According to PBEsol, a neutral Ag-on-Cu antisite defect in AgCuIn4 in Cccm (36-atom supercell) has a near-Fermi-level density of states (DOS, window half-width ≈ 0.4 eV) of 0.348 states/eV per atom.

According to PBEsol, a Hg atom occupying an Ag lattice site in PtAgF4 in Fmmm (1 in every 4 substituted) has a near-Fermi-level density of states (DOS, window half-width ≈ 0.4 eV) of 0.944 states/eV per atom.

At the PBEsol level, a neutral O vacancy in MgCu6O8 in Fm-3m (30-atom supercell) shows a near-Fermi-level density of states (DOS, window half-width ≈ 0.4 eV) of 0.481 states/eV per atom.

At the r2SCAN level, a neutral Ga-on-Si antisite defect in Sc3NiGa3Si2 in P31m (27-atom supercell) shows a near-Fermi-level density of states (DOS, window half-width ≈ 0.4 eV) of 0.405 states/eV per atom.